First-principles data

rev-vdW-DF2//r2SCAN+rVV10 run on α-cristobalite SiO2(101) with 4.9 single silanols per nm², reaction O-Al(NMe2)2* + NH3 → O-Al(NH2)(NMe2)* + HNMe2 (co-reactant's ligand exchange; following O-H* + Al(NMe2)3 → O-Al(NMe2)2* + HNMe2; the grafted Al is bonded to one O and one OH of the surface), 1.63 nm² cell (remark: r2SCAN+rVV10 missed its lab check on barriers; a higher saddle may lie on the way; the saddle covers only a later part of the step) finished: reaction barrier with respect to the adsorbed initial state = -0.01 eV, energy of the activated complex with the isolated reactants taken as zero = -0.86 eV